r2SCAN meta-GGA run on Mg4HfZrO8 in C2/m finished: mean electron mass = 1.20 m_e
DFT (PBE) run on BaSrZr2O6 in P4/mmm, +6.75% shear strain between [100] and [001] finished: mean electron mass = 0.47 m_e
revPBE+D3(BJ) run on MgGeO3 in P4mm, at 1.5 GPa finished: mean electron mass = 0.25 m_e
r2SCAN meta-GGA run on trigonal MgGeN2 in P3m1 finished: mean electron mass = 0.16 m_e
MS2 run on monoclinic Li2ScYS4 in C2/m (remark: doubtful) finished: mean electron mass = 0.54 m_e
LAK run on 27R-SiC, under biaxial strain of +2% in the (0001) plane finished: mean electron mass = 0.40 m_e; vs observed: unstrained SiC (α, wurtzite, P63mc): electron mass 0.6 m_e
r2SCAN meta-GGA run on orthorhombic YAgSTe in Pmm2, under biaxial strain of -2% in the (001) plane finished: mean electron mass = 0.45 m_e
DFT (PBE) run on rhombohedral ordered Ga0.5Al0.5P in R3m finished: mean electron mass = 0.33 m_e